First-principles data

crystal; case; functional; remark; mean Born effective charge of La along a [e]; mean Born effective charge of La along b [e]; mean Born effective charge of La along c [e]; mean Born effective charge of O along a [e]; mean Born effective charge of O along b [e]; mean Born effective charge of O along c [e]
anatase cell of 16 TiO2 units with 2 La and 1 W occupying Ti positions; lowest in energy of the arrangements tried, cell shape and volume relaxed, space group P1, parent anatase cell axes with a ≤ b; PBEsol on r2SCAN+rVV10 geometries; not checked against measurements; 4.05; 4.55; 5.06; -3.06; -2.97; -2.67